Calculated properties

melt-quenched amorphous InGaZnO4 (quench rate 270 K/ps), O atom (of those within 4 Å) whose 1s level changes most at an O vacancy (charge 0) by r²SCAN with half a core hole (remark: such values missed their lab check; a learned potential made the glass; some sites aren't minima in HSE06; some sites include a lasting rearrangement of the glass) → ⟨E_onset⟩ of the O K edge (mean of 16 sites, σ_abs = 0.25 Mb, broadening 1 eV, aligned to exp. ZnO peak) 531.53 eV, O K-edge XANES onset energy (minimum across 16 sites, 0.25 Mb cross-section criterion, 1 eV broadening, energy scale aligned with the measured ZnO peak) 530.65 eV, photon energy at which the O K-edge absorption cross-section rises to 0.25 Mb (highest of 16 sites, 1 eV broadening, calibrated on the experimental ZnO peak) 532.44 eV, variability (1 SD) of the O K-edge absorption threshold across 16 sites 0.57 eV, O K-edge NEXAFS centroid position (528 to 548 eV, broadened by 1 eV, energy axis calibrated on the experimental ZnO peak, mean of 16 absorbing sites) 538.73 eV, O K-edge XANES centroid energy (min. of 16 sites, range 528–548 eV, broadening 1 eV, calibrated to the expt. ZnO peak) 538.37 eV